Formula & Symmetry & Case & Method & Remark & Result \\
\hline
R3m InGaZnO4 with 2.78% of the O atoms replaced by I (1.4×10²¹ cm⁻³) & - & crystal with Ga and Zn in separate layers, periodic array of neutral dopants, site beside 1 Ga and 3 Zn, at the undoped r2SCAN lattice, no spin-orbit coupling & LAK on r2SCAN geometries & not checked against measurements & band velocity at EF normalised to the undoped value after correction for band folding by the dopant array 1; spectral weight retained by the unfolded band at EF 92 %; fraction of the band's weight on iodine at the Fermi surface 1.6 %; contribution of the replaced host atom to the band at the Fermi surface before doping 1.2 % \\
amorphous InGaZnO_x (In/Ga/Zn molar ratio 3/2/1) & - & In atom (bonded to 5 O at 2.08 to 2.27 Å), defect-free, quenched sample 5 & r2SCAN meta-GGA & such values missed their lab check, which had only other elements; a learned potential made the glass & C_Q (e²qQ/h) of ¹¹⁵In 286 MHz; electric-field-gradient (EFG) asymmetry η 0.55 \\
α-SnO & P4/nmm, #129 & nitrogen–indium complex (NO–InSn), charge 0, Cs symmetry, local vibrational mode: the 2nd highest of 2 & r2SCAN meta-GGA & - & kinetic energy distribution (KED) fraction for the N atom in the defect 0.69; modal KE fraction (nearby O, maximum of 3 values) 0.07; modal KE fraction (nearby O, 2nd highest value of 3) 0.05; fractional contribution of a nearby oxygen atom to the kinetic energy of the mode (3rd highest of 3 such contributions) 0.03; angle of the mode eigenvector to the crystallographic c axis at the defect's nitrogen atom 77 ° \\
Ru & P63/mmc, #194 & yttrium at a substitutional site (YRu) & RPBE on r2SCAN geometries & not checked against measurements & Y defect formation energy (reference: elemental bulk Y) 1.30 eV \\
amorphous-phase ZrF4 & - & reaction Zr(hfac)2* + F* + Hhfac(g) → Zr(hfac)3* + HF(g) at a top Zr atom (originally bonded to 6 F), 1.39 nm² cell & RPBE//r2SCAN+rVV10 & not checked against measurements; a state may be metastable; crowded by its periodic images; one site of one small amorphous model & energy of reaction for ligand uptake 2.95 eV \\
zircon (ZrSiO4) & - & vacancy–lanthanum complex (VO–LaZr), charge -1 & r2SCAN meta-GGA & such values missed their lab check; the frozen core may make Si's shifts 10 to 20% too large & Si 2p EB(defective) − EB(pristine) in the initial-state picture for an atom 2.4 Å from the defect centre -0.94 eV; Si 2p EB(defective) − EB(pristine) in the initial-state picture for an atom 3.0 Å from the defect centre -0.43 eV \\
H3PO4-assisted hydrolysis of the Ge–Ge bond in the germanium cluster model GeH(GeH3)2-GeH3 in aqueous solution & - & 3 further explicit waters, etchant at 1 mol/L, direct path with no adduct & PBE0-D3(BJ)/SMD//B3LYP-D4 & this method missed its lab check & complexation free energy at 25 °C (reactant complex minus separated reactants) 20.0 kJ mol⁻¹; ΔG of the intermediate vs. separated reactants (bond broken, new group bound to the center, 25 °C) 161.8 kJ mol⁻¹; Gibbs energy ΔG of the post-reactive complex relative to the reactants at infinite separation (25 °C) 55.3 kJ mol⁻¹ \\
hydroxylated wurtzite ZnO(0001) surface with 5.6 OH per nm² in bridge sites & - & surface Zn atom (bonded to 3 O, and to O of the adsorbate; 1.2 Å below the adsorbate-free surface's top heavy atom) beside the adsorbed product of the step O-H* + Ti(OiPr)4 → O-Ti(OiPr)3* + iPrOH, coverage 0.92 per nm² & PBEsol ΔSCF on r2SCAN+rVV10 geometries & its lab check passed, but had no case like this; the slab has an unscreened polarization field; the slab's own field lowers the top's lines by roughly 0.2 eV against the substrate's; the product may have lower forms & ΔEB(Zn 2p3/2) relative to the substrate line 0.16 eV \\